Computed values

## tetragonal MnAu₃ (#139), (100)-oriented surface, 4.0 Å slab
DFT-r2SCAN results
net moment: 1.16 μB per atom